formula  system  theory  remark  log10(k_des/s⁻¹) at 200 °C  log10(k_des/s⁻¹) at 300 °C  log10(k_des/s⁻¹) at 400 °C
AlHF2 adsorbed on Al-terminated Al3Ta(110)  -  detailed balance with unit sticking on r2SCAN+rVV10//rev-vdW-DF2  the same calculation in rev-vdW-DF2 missed its lab check on binding energies  -7.5  -3.2  -0.2
SiH3I adsorbed on Si-terminated MnP-type RhSi(011) (axes b < a < c)  -  detailed balance with unit sticking on optB88-vdW//rev-vdW-DF2  the same calculation in rev-vdW-DF2 missed its lab check on binding energies; a pose with a barely broken bond is lower; some starts fell apart, so it may be short-lived  9.4  10.6  11.5
Si-terminated C49-TiSi2(021) slab (cell edges a < c < b) with adsorbed SiCl3N(CH3)2  -  detailed balance with unit sticking on optB88-vdW//rev-vdW-DF2  the same calculation in rev-vdW-DF2 missed its lab check on binding energies  9.8  11.1  11.9
MoCl5/Mo(110)  -  detailed balance with unit sticking on RPBE//rev-vdW-DF2  the same calculation in rev-vdW-DF2 missed its lab check on binding energies; some starts fell apart, so it may be short-lived  -24.6  -17.2  -12.0
Al(CH3CH(CH2)CH3)2(acac) adsorbed on Al/Co-terminated CoAl(110)  acac: acetylacetonate  detailed balance with unit sticking on r2SCAN+rVV10//rev-vdW-DF2  the same calculation in rev-vdW-DF2 missed its lab check on binding energies; the slab's lower magnetic state isn't used  -3.6  0.9  4.0
TiBr3 adsorbed on Si-terminated TiSi(210) (axes b < c < a)  -  detailed balance with unit sticking on RPBE//rev-vdW-DF2  the same calculation in rev-vdW-DF2 missed its lab check on binding energies  -1.0  2.2  4.5
Al(acac)Cl2 on the Al/Ir-terminated IrAl(110) surface  acac: acetylacetonate  detailed balance with unit sticking on optB88-vdW//rev-vdW-DF2  the same calculation in rev-vdW-DF2 missed its lab check on binding energies; some starts fell apart, so it may be short-lived  2.1  5.4  7.6
Al(C2H5)2Cl on Al-terminated Al3Ti(110)  -  detailed balance with unit sticking on optB88-vdW//rev-vdW-DF2  the same calculation in rev-vdW-DF2 missed its lab check on binding energies; some starts fell apart, so it may be short-lived  4.5  6.7  8.3
O2 on Si-terminated Mo5Si3(110)  -  detailed balance with unit sticking on optB88-vdW//rev-vdW-DF2  the same calculation in rev-vdW-DF2 missed its lab check on binding energies; some starts fell apart, so it may be short-lived  -13.5  -8.3  -4.6
HCl adsorbed on Ru(0001)  -  detailed balance with unit sticking on r2SCAN+rVV10//rev-vdW-DF2  the same calculation in rev-vdW-DF2 missed its lab check on binding energies; some starts fell apart, so it may be short-lived  9.4  10.1  10.6
CH2CCH2 adsorbate on the Al/Rh-terminated RhAl(110) facet  -  detailed balance with unit sticking on r2SCAN+rVV10//rev-vdW-DF2  the same calculation in rev-vdW-DF2 missed its lab check on binding energies  -0.9  2.3  4.5
CH3N(CH3)CH2C(CH3)O adsorbate on the Ni/Si-terminated NiSi(111) facet  -  detailed balance with unit sticking on rev-vdW-DF2  this method missed its lab check on binding energies  -7.2  -2.3  1.1